First-principles data

When a Zn atom (bonded to 4 O; 3.42 Å from the defect) at interstitial H (charge -1; as a hydroxyl; nearest metals Ga at 2.5 Å, Ga at 2.6 Å, Zn at 2.6 Å, Ga at 2.8 Å and Zn at 2.9 Å) in non-crystalline InGaZnO4 formed by cooling at 270 kelvin per picosecond is calculated with HSE06 on r²SCAN geometries (remark: such values missed their lab check; a learned potential made the glass; it may ionize in a larger cell; metals trap two of the electrons, and in HSE06 such forms are almost never as stable as charge +1; the sign means little, as η is near 1), the ⁶⁷Zn C_Q is 20.5 MHz.